Computed values

Sr2B2S5 (P1), Ba substituting for Sr (8-fold site), 1 in 8 / DD-r2SCANH / calculated widest band gap in the vicinity of the Fermi level 4.723 eV / calculated E_LUMO − E_HOMO 4.723 eV
Mo1 O8 Si1 Y2 (C2, monoclinic), neutral Mo_Y (site 1 of 2), 24 atoms per supercell / DD-RSH-CAM (remark: doubtful: the result may have an error that comes from the set-up or the analysis) / calculated widest band gap in the vicinity of the Fermi level 2.344 eV
Lu1 Nb2 O8 Y1 (P2, monoclinic), neutral V_Nb (site 2 of 2), 24 atoms per supercell / WC / calculated widest band gap in the vicinity of the Fermi level 2.384 eV / calculated E_LUMO − E_HOMO 0.084 eV
orthorhombic LaTaO4 / HISS / calculated widest band gap in the vicinity of the Fermi level 5.821 eV / calculated E_LUMO − E_HOMO 5.821 eV
O5 Ta2 (Pmmn, orthorhombic) / GW (G₀W₀@r2SCAN) / calculated widest band gap in the vicinity of the Fermi level 3.952 eV / calculated E_LUMO − E_HOMO 3.952 eV; vs measured: O5 Ta2 (phase not stated): band gap = 4.0 eV
Al2 Ca1 S2 Se2 (Cccm, orthorhombic), neutral Al_i, 56 atoms per supercell / DFT-r2SCAN / calculated widest band gap in the vicinity of the Fermi level 1.822 eV / calculated E_LUMO − E_HOMO 1.068 eV
C1 Cd1 N2 (R-3m, rhombohedral), Lu_Cd, 1-in-13 replacement / DFT-HSE06 / calculated widest band gap in the vicinity of the Fermi level 3.498 eV / calculated E_LUMO − E_HOMO 0.000 eV
Ni2SiO4 (Fd-3m), Na substituting for Ni, 1 in 16 / DFT-HSE06 / calculated widest band gap in the vicinity of the Fermi level 4.131 eV / calculated E_LUMO − E_HOMO 0.000 eV / total magnetization of the cell 29 Bohr magnetons / highest spin moment of any atom 1.700 Bohr magnetons